DFT-r2SCAN gives rhombohedral TiTaCr2C4 (R-3m, no. 166) (remark: doubtful: a missing or small moment may come from starting with too little spin, or none) a volume per atom of 9.5 Å³ per atom.